1. Pd3Na4 [P6/mmm]: r²SCAN computed band gap Eg 0.0 eV
2. Pt3Ge [I4/mcm]: r²SCAN volumetric mass density 17.88 g/cc, energy above the lowest-energy combination of other phases 13 meV atom⁻¹, E_coh 5.54 eV per atom, DOS(EF) 0.17 per eV per atom
3. Ti2DyNaO6 [Pmn21]: r²SCAN volumetric mass density 5.72 g/cc, energy above the lowest-energy combination of other phases 28 meV atom⁻¹
4. alpha-CsPbI3 [Pm-3m]: r²SCAN+rVV10 pressure dependence of the mean index of refraction d⟨n⟩/dP 71.64 10⁻³ per GPa, maximum stress-optic coefficient 94.4 per TPa, highest AO figure of merit for longitudinal acoustic waves 234.58 10⁻¹⁵ s³/kg, maximum Brillouin figure of merit n⁷p²/(ρv) 3095.5 10⁻⁹ m² s/kg
5. GaMoTi2 [Cmcm]: r²SCAN, from the Fermi surface average plasma frequency 3.15 eV
6. BaRa2I3F3 [P4/nmm]: r²SCAN, of the electrons alone, at long wavelengths refractive index (RI) 1.850, birefringence δ 0.030
7. BiCuHgS3 [Pc]: r²SCAN+rVV10 volumetric mass density 7.10 g/cc, energy above the lowest-energy combination of other phases 55 meV atom⁻¹, E_coh 3.06 eV per atom
8. CdZnGe2P4 [I-4]: HSE computed band gap Eg 1.9 eV